Calculated properties

r²SCAN gives orthorhombic lanthanum copper oxide (LaCuO3) in Pbcm an electron occupation of the 2p subshell per oxygen atom of 4.8 and a barycentre of the filled part of the O 2p band referenced to the valence band edge E_v of -2.06 eV.
r2SCAN+rVV10 gives monoclinic C6H16AuBF4N4 in C2/c an electron occupation of the 2p subshell per nitrogen atom of 3.5, a barycentre of the filled part of the N 2p band referenced to the valence band edge E_v of -5.94 eV, an electron occupation of the 1s subshell per hydrogen atom of 0.6, a barycentre of the filled part of the H 1s band referenced to the valence band edge E_v of -6.25 eV, an electron occupation of the 5d subshell per gold atom of 9.5 and a barycentre of the filled part of the Au 5d band referenced to the valence band edge E_v of -2.62 eV.
r²SCAN gives orthorhombic intermetallic Ba4Ir in Fdd2 an electron occupation of the 5p subshell per barium atom of 6.0, a normalized first moment of the occupied Ba 5p projected density of states about E_F of -14.24 eV, an electron occupation of the 5d subshell per iridium atom of 8.8 and a normalized first moment of the occupied Ir 5d projected density of states about E_F of -1.95 eV.
r2SCAN+rVV10 gives LaCeN2I in P21/m an electron occupation of the 4f subshell per cerium atom of 1.0, a barycentre of the filled part of the Ce 4f band referenced to the valence band edge E_v of -0.88 eV, an electron occupation of the 2p subshell per nitrogen atom of 3.7, a barycentre of the filled part of the N 2p band referenced to the valence band edge E_v of -1.39 eV, an electron occupation of the 5p subshell per iodine atom of 5.3 and a barycentre of the filled part of the I 5p band referenced to the valence band edge E_v of -3.09 eV.
r²SCAN gives orthorhombic intermetallic Y2In3 in Cmce an electron occupation of the 4d subshell per yttrium atom of 2.0, a normalized first moment of the occupied Y 4d projected density of states about E_F of -1.50 eV, an electron occupation of the 5s subshell per indium atom of 1.0, a normalized first moment of the occupied In 5s projected density of states about E_F of -5.87 eV, an electron occupation of the 5p subshell per indium atom of 2.3 and a normalized first moment of the occupied In 5p projected density of states about E_F of -2.57 eV.
r2SCAN+rVV10 predicts that SrIr in R-3m has an electron occupation of the 5d subshell per iridium atom of 8.2 and a normalized first moment of the occupied Ir 5d projected density of states about E_F of -2.85 eV.
r²SCAN gives tetragonal intermetallic Hf2Co2Ir in P4/mbm an electron occupation of the 5d subshell per hafnium atom of 3.1, a normalized first moment of the occupied Hf 5d projected density of states about E_F of -2.74 eV, an electron occupation of the 3d subshell per cobalt atom of 7.9, a normalized first moment of the occupied Co 3d projected density of states about E_F of -2.08 eV, an electron occupation of the 5d subshell per iridium atom of 8.0 and a normalized first moment of the occupied Ir 5d projected density of states about E_F of -2.68 eV.
r²SCAN predicts that cubic intermetallic HfTiMnIr in F-43m has an electron occupation of the 5d subshell per iridium atom of 7.9 and a normalized first moment of the occupied Ir 5d projected density of states about E_F of -4.08 eV.